Compound & Space group & Theory & Theoretical band gap [eV] \\
\hline
monoclinic GeSn$_{2}$N$_{4}$ & P2$_{1}$/m, no. 11 & PBE & 0.3 \\